Computed values

Formula, Symmetry, Theory, Result, measured
eta carbide (Fe₂C), -, OFR2, largest atomic magnetic moment 1.67 μ_B; saturation magnetization 1.42 T; modulus of the electron spin polarization P(EF) 59 %; energy by which FM order is favored over the best competing order 76 meV per magnetic atom, Fe2C (ε): saturation moment per atom = 1.15 μB
Zn₂GeSe₄, "I4̄, no. 82", HSE, E_f -0.62 eV atom⁻¹, -